We ran r2SCAN meta-GGA on GaCdCsF6 (space group Imma, No. 74) and found that its Ga 4p electron count per atom (filled states) is 0.6, its occupied Ga 4p band center relative to the valence band maximum is -3.84 eV, its F 2p electron count per atom (filled states) is 5.7 and its occupied F 2p band center relative to the valence band maximum is -2.11 eV.
We ran r2SCAN meta-GGA on Tl2BeGeS4 (space group I-4) and found that its S 3p electron count per atom (filled states) is 4.5 and its occupied S 3p band center relative to the valence band maximum is -2.66 eV.